Formula	Space group	Case	Theory	Result	measured
potassium barium chromium telluride KBa2CrTe5	#63	-	r2SCAN+rVV10	theoretical density 5.52 g/cm3; decomposition energy (negative if stable) 41 meV per atom; energy of cohesion 3.67 eV atom⁻¹; density of states at the Fermi level 0.20 per eV per atom	-
Zr3Pt4 intermetallic	#148	-	r2SCAN	theoretical density 13.75 g/cm3; decomposition energy (negative if stable) 34 meV per atom; energy of cohesion 6.84 eV atom⁻¹; density of states at the Fermi level 0.49 per eV per atom	-
Rb2Y2SnSe5	P21/m	-	r2SCAN+rVV10	theoretical density 4.50 g/cm3; decomposition energy (negative if stable) 43 meV per atom; energy of cohesion 4.42 eV atom⁻¹	-
EuBi2O4	R-3m	-	r2SCAN+rVV10	theoretical density 8.51 g/cm3; energy of cohesion 4.59 eV atom⁻¹; density of states at the Fermi level 0.72 per eV per atom	-
BaNiF5	P4/mmm	-	r2SCAN+U	theoretical density 4.50 g/cm3; decomposition energy (negative if stable) 85 meV per atom	-
Sr3CaSiI4	C2/m	-	r2SCAN+rVV10	theoretical density 3.89 g/cm3; decomposition energy (negative if stable) 51 meV per atom; energy of cohesion 3.52 eV atom⁻¹	-
12R-Mn3PrBa4O12	-	-	r2SCAN	theoretical density 6.05 g/cm3; decomposition energy (negative if stable) 49 meV per atom; density of states at the Fermi level 0.39 per eV per atom	-
NaCrAs	P4/nmm	-	r2SCAN	theoretical density 4.22 g/cm3; energy of cohesion 2.92 eV atom⁻¹; density of states at the Fermi level 0.53 per eV per atom	-
Ti2TaNb2Ru5 intermetallic	#166	-	PBE	theoretical density 10.39 g/cm3; decomposition energy (negative if stable) 8 meV per atom; energy of cohesion 7.08 eV atom⁻¹; density of states at the Fermi level 1.32 per eV per atom	-
MgRh2B2	C2/c	-	r2SCAN	theoretical density 5.83 g/cm3; decomposition energy (negative if stable) 144 meV per atom; energy of cohesion 5.34 eV atom⁻¹; density of states at the Fermi level 0.12 per eV per atom	-
LuSbTe	#129	-	r2SCAN+rVV10	theoretical density 8.79 g/cm3; decomposition energy (negative if stable) 6 meV per atom; energy of cohesion 4.43 eV atom⁻¹; density of states at the Fermi level 0.16 per eV per atom	-
VTa4As4P	#194	-	r2SCAN	theoretical density 10.89 g/cm3; decomposition energy (negative if stable) 12 meV per atom; energy of cohesion 5.84 eV atom⁻¹; density of states at the Fermi level 0.16 per eV per atom	-
Y5Sn3	P63/mcm	-	r2SCAN	theoretical density 5.80 g/cm3; decomposition energy (negative if stable) -90 meV per atom; energy of cohesion 4.66 eV atom⁻¹; density of states at the Fermi level 0.51 per eV per atom	-
copper gold iodide CuAuI2	#12	-	r2SCAN+rVV10	theoretical density 7.03 g/cm3; energy of cohesion 2.77 eV atom⁻¹	-
La3Rh2 intermetallic	#148	-	r2SCAN	theoretical density 7.81 g/cm3; decomposition energy (negative if stable) 19 meV per atom; energy of cohesion 5.22 eV atom⁻¹; density of states at the Fermi level 0.74 per eV per atom	-
LiCu3S2	R3m	no spin	r2SCAN+rVV10	theoretical density 5.19 g/cm3; energy of cohesion 3.84 eV atom⁻¹	-
cesium magnesium chromium chloride Cs2MgCrCl6	#12	-	r2SCAN+rVV10	theoretical density 3.36 g/cm3; decomposition energy (negative if stable) 8 meV per atom; energy of cohesion 3.61 eV atom⁻¹	-
cerium nickel antimonide Ce3NiSb6	#12	-	r2SCAN	theoretical density 7.33 g/cm3; decomposition energy (negative if stable) 30 meV per atom; energy of cohesion 4.07 eV atom⁻¹; density of states at the Fermi level 0.72 per eV per atom	-
lithium barium bismuth arsenide Li4Ba3Bi2As2	#71	-	r2SCAN+rVV10	theoretical density 5.68 g/cm3; decomposition energy (negative if stable) 6 meV per atom; energy of cohesion 3.25 eV atom⁻¹; density of states at the Fermi level 0.07 per eV per atom	-
actinium aluminum chloride AcAlCl6	#5	-	r2SCAN+rVV10	theoretical density 3.22 g/cm3; energy of cohesion 4.27 eV atom⁻¹	-
Bi2O3	P42/mnm	-	r2SCAN+rVV10	theoretical density 9.52 g/cm3; decomposition energy (negative if stable) 87 meV per atom; energy of cohesion 3.95 eV atom⁻¹	Bi2O3 (P21/c): cohesive energy = 1735.6 kJ/mol (298 K, standard enthalpy of atomisation); Bi2O3 (bismite, P21/c): density = 9.37 g/cm³
BiCuSe2	R-3m	-	r2SCAN	theoretical density 7.97 g/cm3; decomposition energy (negative if stable) 119 meV per atom; energy of cohesion 3.02 eV atom⁻¹	-
SrGeN2	I-4m2	-	r2SCAN	theoretical density 5.95 g/cm3; energy of cohesion 4.29 eV atom⁻¹	-
cesium bismuth gold fluoride Cs2BiAuF6	#225	-	r2SCAN+rVV10	theoretical density 6.36 g/cm3; energy of cohesion 3.63 eV atom⁻¹	-